- hydrogen-terminated silicon (111) with one hydrogen atom on every surface atom, band of the C-H stretch of CH2 bonded to C and N (the lower in wavenumber of 2 such; 3 modes per cell) at the reacting site after the step Si-H* + Hf(NEtMe)4 → Si-Hf(NEtMe)3* + HNEtMe, 1.2 nm² cell: DFT-PBEsol (remark: the product may have lower forms) intensity-weighted centroid of the harmonic frequencies 2873 cm⁻¹